Computed values

tetragonal Na<sub>2</sub>HgSiTe<sub>4</sub> (space group I-42m) was studied in GGA-PBEsol, where its calculated smallest direct gap equals 0.639 eV.
Within r²SCAN, rhombohedral Cs<sub>2</sub>SnHgCl<sub>6</sub> (space group R-3) is found to have a calculated smallest direct gap of 1.577 eV.